monoclinic HgZn5S4Se2 [#8], +1.5% equibiaxial strain in (001)
functional: PBE+D3
electron effective mass m*: 0.13 m_e

InCu7O4 [R-3m]
functional: PBE+U+D3(BJ)
electron effective mass m*: 0.25 m_e

rhombohedral SnHfO3 [#148], +3% equibiaxial strain in (0001)
functional: rev-vdW-DF2
electron effective mass m*: 0.99 m_e

tetragonal MgTiO3 [#140]
functional: PBE
remark: doubtful
electron effective mass m*: 0.81 m_e

orthorhombic MgCO3 [#62]
functional: SCAN
electron effective mass m*: 1.84 m_e

GaY3N4 [P-43m]
functional: AM05
electron effective mass m*: 0.27 m_e

orthorhombic Ba2SnTiO6 [#38], uniaxially strained by +1% along [001]
functional: PBE
electron effective mass m*: 0.44 m_e

Ba3SrNb2O9 [P63/mmc], -0.75% uniaxial strain along [1-100]
functional: PBEsol
remark: doubtful
electron effective mass m*: 1.59 m_e

Al2AsSb [P-4m2]
functional: PBE+D3
electron effective mass m*: 0.12 m_e

rhombohedral Al2PAs [#160]
functional: WC
electron effective mass m*: 0.31 m_e

AlBN2 [Cm]
functional: PBEsol
electron effective mass m*: 0.78 m_e

beta-Ge3N4 [#176]
functional: PBEsol
electron effective mass m*: 0.25 m_e